When cyclo[C(C)CCCCHCH]_ad → CC(C)CHCHCC_ad on the (10$\bar{1}$5) surface of Ru is calculated with optB88-vdW//rev-vdW-DF2 (remark: not checked against measurements), the reaction energy (each species adsorbed separately) is -0.80 eV.
We ran r²SCAN on zinc blende AlN with Cr on 50% of the cation sites (stress-free, one quasi-random Al24Cr24N48 cell) (remark: not checked against measurements; an electronic state is unsure) and found that its lattice constant a is 4.421 Å.
When an N atom (in C6H18N3Zr; bonded to 2 C and Zr, and to Al of the surface; one of 2 alike) of reacted ZrCp(NMe2)3 (split into C6H18N3Zr (on Al and O) and C5H5 (on Al)) on pristine α-Al$_2$O$_3$(0001) (surface concentration Γ = 0.73 nm⁻²) is calculated with r²SCAN ΔSCF on r²SCAN+rVV10 geometries (remark: not checked against measurements; other products may be lower), the core-level N 1s binding-energy shift (relative to N bonded to 2 C and Zr in gaseous ZrCp(NMe2)3) is 0.86 eV, the initial-state part of the N 1s shift (relative to N bonded to 2 C and Zr in gaseous ZrCp(NMe2)3) is 1.34 eV and the final-state (screening) part of the N 1s shift (relative to N bonded to 2 C and Zr in gaseous ZrCp(NMe2)3) is -0.48 eV.
We ran rev-vdW-DF2 on the band of the Si-O stretch of OH bonded to Si (mixed with the motion of the slab's own bonds; the lower in wavenumber of 2 such; one mode per cell) at the reacting site before the step O-H* + SiH2I2 → O-SiH2I* + HI on amorphous SiO$_2$ surface with 4.1 OH groups per nm² (computational cell 1.5 nm² in area) (remark: not checked against measurements; one small patch, and a learned potential made the glass; less sure, as it couples to atoms that were held) and found that its infrared intensity (per cell, field normal to the surface) is 1.5 km/mol.
When adsorbed SiHF on the Si-terminated (011) facet of IrSi (axes chosen so that b < a < c) is calculated with rev-vdW-DF2, the net Bader charge on the adsorbate is 0.75 e, the work function change on adsorption (one adsorbate per 1.57 nm²) is 0.08 eV and the highest harmonic wavenumber of the adsorbate is 2108 cm-1.
We ran rev-vdW-DF2 on solid Cu(C7H11N2)(C6H12) (C7H11N2 has SMILES CC([NH-])=CC1=NCCC1, C6H12 has SMILES C=CC(C)(C)C) (molecular crystal, P212121, Z = 4 (primitive cell)) (remark: this method missed its lab check on differences between like compounds; this functional's sublimation energies depend on the pseudopotentials) and found that its static sublimation energy (no vibrations) is 113.2 kJ/mol, its sublimation enthalpy at 298 K (estimated as the static energy minus 2RT) is 108.2 kJ/mol, its energy to separate the crystal into unrelaxed molecules is 115.9 kJ/mol and its energy change of a free molecule on relaxing from its shape in the crystal is -2.7 kJ/mol.
When a freestanding Hf$_{0.5}$Zr$_{0.5}$O$_2$ membrane with (111) faces and 5 cation layers, derived from the monoclinic P21/c polymorph (alternating Hf and Zr planes, -3% biaxial strain, clean surfaces) is calculated with r²SCAN+rVV10 (remark: not checked against measurements), the in-plane stress along the cell's 7.08 Å edge (of the equally strained bulk crystal, positive if tensile) is -13.38 GPa, the in-plane stress perpendicular to the cell's 7.08 Å edge (of the equally strained bulk crystal, positive if tensile) is -8.33 GPa, the in-plane shear stress magnitude along the cell's 7.08 Å edge (of the equally strained bulk crystal) is 2.41 GPa, the surface stress along the cell's 7.08 Å edge (positive if tensile) is 7.70 N/m, the surface stress perpendicular to the cell's 7.08 Å edge (positive if tensile) is 2.71 N/m and the magnitude of the shear surface stress along the cell's 7.08 Å edge is 2.41 N/m.
We ran TASK on r²SCAN geometries on 3C-SiC (space group F-43m) doped with 3.0×10²¹ cm⁻³ Sb occupying 6.25% of the Si sites (periodically repeated neutral dopants, lattice constants fixed at the undoped r2SCAN values, no SOC) (remark: not checked against measurements) and found that its shift of the valence band edge on doping (aligned at the host's cores) is -0.123 eV, its spectral weight kept by the valence band edge is 97 %, its share of the valence band edge on Sb is 3.1 %, its shift of the conduction band edge on doping (aligned at the host's cores) is -0.211 eV, its spectral weight kept by the conduction band edge is 98 % and its share of the conduction band edge on Sb is 14 %.
When adsorbed Si$_2$Cl$_6$ on a hydroxylated wurtzite ZnO(10$\bar{1}$0) slab with 3.0 terminal OH, 3.0 bridging OH and 3.0 H$_2$O per square nanometre (undissociated, 0.75 molecules/nm²) is calculated with rev-vdW-DF2//r²SCAN+rVV10 (remark: not checked against measurements; at best metastable, as a reacted form is lower in r2SCAN+rVV10; a bond of the surface opens), the adsorption energy (negative if bound) is -0.97 eV.
When a freestanding 1.79-nm-thick (100)-oriented thin film of Cu [Fm$\bar{3}$m] (10-monolayer film, J ∥ [001], 300 K) is calculated with RPBE on rescaled r²SCAN geometries (remark: not checked against measurements), the ballistic conductance per width is 24.1 G₀/nm, the ballistic conductance per cross-sectional area is 1.02 ×10¹⁵ S/m², the ratio to the bulk's ballistic conductance per area is 0.969 and the ratio to the bulk's conductivity (at the same constant relaxation time) is 0.929.
When the gas-phase dissociative ionization e⁻ + CuCl(PH3) → Cu(PH3)⁺ + Cl + 2 e⁻ is calculated with PBE0-D3(BJ)//ωB97X-D3(BJ) (remark: not checked against measurements), the thermochemical threshold energy at 0 K is 10.78 eV.
We ran harmonic transition-state theory on rev-vdW-DF2 on the elementary step Al(CH3)Cl2* + * → AlCl2* + CH3* on Rh(111) (remark: this method missed its lab check on barriers) and found that its log10 of the forward rate constant in s⁻¹ (200 °C) is 11.2, its log10 of the forward rate constant in s⁻¹ (300 °C) is 11.3, its log10 of the forward rate constant in s⁻¹ (400 °C) is 11.4, its log10 of the backward rate constant in s⁻¹ (300 °C, per site at unit coverages) is 10.0 and its log10 of the reaction probability per collision from the gas (300 °C) is 0.0.
We ran PBE0-D3(BJ)//ωB97X-D3(BJ) on the gas-phase ion-pair formation e⁻ + TaCl4(OSiH3) → TaCl3(OSiH3)⁺ + Cl⁻ + e⁻ (remark: not checked against measurements) and found that its thermochemical threshold energy at 0 K is 6.83 eV.
When the gas-phase dissociative electron attachment e⁻ + WF5(NHtBu) → WF5 + NHtBu⁻ is calculated with r²SCAN-D4//ωB97X-D3(BJ) (remark: not checked against measurements), the thermochemical threshold energy at 0 K is 2.79 eV.
We ran r²SCAN+rVV10 on (Mg, Ti)-codoped w-AlN with Mg on 16.7% and Ti on 16.7% of cation sites ((0001) film, equibiaxial strain +1%, one SQS realization, cell contents Al$_{32}$Mg$_8$Ti$_8$N$_{48}$) and found that its mean Bader charge of Al is 2.50 e, its mean Bader charge of Mg is 1.70 e, its mean Bader charge of Ti is 2.04 e and its mean Bader charge of N is -2.29 e.
We ran r²SCAN + Boltzmann transport on SrCu$_2$Si$_2$ [I4/mmm] (remark: this method missed its lab check) and found that its phonon-limited resistivity at 373 K (along a) is 15.1 μΩ cm, its phonon-limited resistivity at 373 K (along c) is 10.0 μΩ cm and its phonon-limited resistivity at 373 K (averaged over directions) is 12.9 μΩ cm.